## Hf₁₅MgC₈N₈ [P1], (110) slab
DFT-LDA results
surface energy: 1.91 J/m²

## CdCu₂SiSe₂S₂ [C2], (100) slab
r²SCAN results
surface energy: 0.33 J/m²

## Fe₂Mn₄V₅ [I4/mmm], (101) slab
r²SCAN results
surface energy: 2.44 J/m²

## AlRe₅WV₃ [I4/mmm], (112) slab
r²SCAN results
surface energy: 3.79 J/m²

## La₂Po₃ [R3̄m], (0001) slab
r²SCAN results
surface energy: 0.04 J/m²

## NbAlO₃ [P6̄m2], (101̄0) slab
r²SCAN results
remark: may be polar
surface energy: 2.25 J/m²

## Ti2BeN [Cmcm], (130) surface
GGA-PBEsol results
surface energy: 2.19 J/m²

## Cu₄NiC₄ [P3̄m1], (0001) slab
r²SCAN results
surface energy: 0.05 J/m²